rVV10 run on FGaS (space group P3m1), at 1 GPa finished: hole mass (harmonic mean over directions) = 1.692 m_e
r²SCAN run on 15R-SZn (space group R3m), -1.5% uniaxial strain along [0001] finished: hole mass (harmonic mean over directions) = 0.448 m_e, energy relative to the unstrained cell = 1.987 meV/atom, uniaxial stress, positive in tension = -1.994 GPa; vs expt.: unstrained SZn (phase not stated): hole mass 0.57 m_e (weighted average)